First-principles data

Task: estimate the r²SCAN result for fcc Cu Σ5 (001) twist grain boundary containing Bi (solute coverage of one atom per 0.64 nm²) (remark: this method missed its lab check).
Answer: segregation energy at the most stable site, relative to a substitutional site in bulk Cu (negative = favorable segregation) -1.09 eV